First-principles data

Formula  Space group  Case  Method  Remark  Result
LiNbO3-type magnesium titanium trioxide  -  V_Mg  r2SCAN with HSE06 band edges  -  (2+/3+) CTL above the VBM 0.82 eV; (+/2+) CTL above the VBM 0.96 eV
Zn₄V₂O₉  P2₁, No. 4  Mo_V, Wyckoff site 2a, (x, y, z) = (0.04, 0.7, 0.56), atomic chemical potentials minimizing the defect formation energy  r2SCAN with HSE06 band edges  further charges may be stable  charge-state +1 formation energy (E_F at the VB maximum) -2.38 eV; charge-state 0 formation energy (E_F at the VB maximum) 0.68 eV
V2RhIr  P4/mmm  -  r2SCAN + SOC  -  V orbital moment for magnetization along the c axis 0.005 μ_B
Zn₃Al₂SeS₅  R3, No. 146  -  r2SCAN  signs depend on the cell's orientation  ionic Pockels coefficient r33 -0.22 pm/V
CrNi₂Pt₈  C2/m, No. 12  -  r2SCAN + SOC  -  Ni orbital magnetic moment (spin quantization axis along b) 0.001 μ_B; orbital magnetic moment of chromium with spins along [0.26 0 1] 0.089 μ_B; orbital magnetic moment of nickel with spins along [0.26 0 1] 0.015 μ_B
stannite Ag2CdGeSe4  I-42m  Ge vacancy  HSE06  -  (+/2+) CTL above the VBM 0.43 eV; (+/2+) CTL below the CBM 0.44 eV
I4̄ Ni₃P (110) deposited on Pn3̄m Cu₂O (110)  -  -  r2SCAN+rVV10  this method failed a lab check: work of separation  W_sep 1.84 J m⁻²
1T-vanadium(IV) selenide  P3̄m1, No. 164  -  r2SCAN + SOC  -  Se orbital moment for magnetization along the c axis 0.004 μ_B; orbital moment of Se for a-axis magnetisation 0.010 μ_B
SrFePdAl₅  Imm2, No. 44  -  r2SCAN + SOC  -  magnetocrystalline anisotropy constant 0.0044 MJ/m³; MAE 0.0040 meV per magnetic atom
TiNiGa  P6₃/mmc, No. 194  -  r2SCAN  -  Θ_CW 39 K
magnesium germanium nitride (MgGeN₂)  I4̄2d, No. 122  Gd_Mg, assuming phase equilibrium with the bulk decomposition products  r2SCAN with HSE06 band edges  -  charge-state +1 formation energy (E_F at the VB maximum) -0.65 eV; charge-state 0 formation energy (E_F at the VB maximum) 3.26 eV
natroxalate (sodium ethanedioate)  -  evaluated at temperature T = 300 K  r2SCAN  -  a-axis lattice thermal conductivity 2.5 W/(m·K); b-direction phonon thermal conductivity k_ph 2.3 W/(m·K)
SrHfNi₁₀  Pmmm, No. 47  -  r2SCAN + SOC  -  orbital moment of Hf for a-axis magnetisation -0.011 μ_B; Hf orbital magnetic moment (spin quantization axis along b) -0.013 μ_B
BaLa₂O₄  Fd3̄m, No. 227  vanadium-on-La substitution  r2SCAN with HSE06 band edges  further charges may be stable  ZPL (h⁺ capture at q = +1) 2.80 eV; Franck–Condon relaxation energy on hole trapping by the +1 charge state 1.36 eV; PL peak position for radiative hole capture by the +1 charge state 1.44 eV; emission linewidth at room temperature for hole capture by the +1 charge state 0.76 eV
Ca₅BiP₂  I4/mcm, No. 140  -  r2SCAN+rVV10  -  energy above the convex hull 0.0 meV/atom; cohesive energy (E_coh) 3.83 eV per atom; E_form (SOC) -1.234 eV per atom
Ba₃CoON₂  P4/mmm, No. 123  -  HSE06  -  theoretical bandgap energy 1.86 eV